DFT results

- orthorhombic Co₂Al₂SiGe in Imma: r²SCAN+rVV10 (remark: doubtful: the cells may be in different spin or electronic states, so their differences needn't come from the stated change) mixing energy relative to CoAlGe and CoAlSi in the P4/nmm structure -6.055 meV per atom